BCr3N [#63]; DFT-PBEsol; energy of formation -0.52 eV/atom
Au2Ta [#139]; DFT (r2SCAN); energy of formation -0.08 eV/atom
SnHSI [C2/m]; optB86b-vdW; energy of formation -0.35 eV/atom
As2H3NbO9 [#9]; DFT (r2SCAN); energy of formation -1.56 eV/atom
AgF5Se [#42]; rev-vdW-DF2; energy of formation -1.46 eV/atom
AsNaPt [#198]; DFT (r2SCAN); energy of formation -0.55 eV/atom
PbI2 (plumbous iodide) [#29]; r²SCAN+rVV10; energy of formation -0.70 eV/atom; vs measured: PbI2 (CdI2 type, P-3m1): formation enthalpy -175 kJ/mol, or -0.605 eV/atom
OsTiW [#107]; DFT (r2SCAN); energy of formation -0.28 eV/atom
Pt3Rb2Se4 [#69]; r²SCAN+rVV10; energy of formation -0.76 eV/atom
Na4Ba5W7O28 [P2]; DFT (r2SCAN); energy of formation -2.65 eV/atom
BaNb2O3N2 [C2/m]; r²SCAN+rVV10; energy of formation -2.37 eV/atom
RuSiV2 [#216]; DFT (r2SCAN); energy of formation -0.55 eV/atom
CuK3Mo2O8 [#15]; DFT (r2SCAN); energy of formation -2.04 eV/atom
BiHgTl3 [#160]; r²SCAN+rVV10; energy of formation 0.00 eV/atom
H2Sc2Tc [#139]; DFT-PBE; energy of formation -0.34 eV/atom
MgS4Si [#12]; r²SCAN+rVV10; energy of formation -0.83 eV/atom
Br3CsF [#123]; optB86b-vdW; energy of formation -1.01 eV/atom
AuCaSb [#194]; DFT (r2SCAN); energy of formation -0.92 eV/atom
Cl9In7Se6Zr2 [#174]; HSE06+D3; energy of formation -1.21 eV/atom
N2O3Sr6 [#12]; DFT-PBE; energy of formation -1.66 eV/atom
CuLi3N2Sr [#74]; DFT (r2SCAN); energy of formation -0.49 eV/atom
Li2LuNi [#63]; DFT-PBEsol; energy of formation -0.18 eV/atom
AlAu2La [#225]; DFT (r2SCAN); energy of formation -0.64 eV/atom
Li5SbSe [#123]; DFT (r2SCAN); energy of formation -1.00 eV/atom
I2Pb3Te2 [#12]; r²SCAN+rVV10; energy of formation -0.57 eV/atom
Li2O4PbSi [#121]; DFT (r2SCAN); energy of formation -2.32 eV/atom
BBe4C [#123]; DFT (r2SCAN); energy of formation -0.08 eV/atom
CFLaN2 [#47]; hybrid DFT (HSE06); energy of formation -1.69 eV/atom
Au2O4Zn [#14]; DFT (r2SCAN); energy of formation -0.56 eV/atom
CuMnPd2 [#225]; DFT (r2SCAN); energy of formation -0.35 eV/atom
Ba2HgO6W [#121]; hybrid DFT (HSE06); energy of formation -2.10 eV/atom
La2Sb4Zn [#115]; DFT-PBE; energy of formation -0.80 eV/atom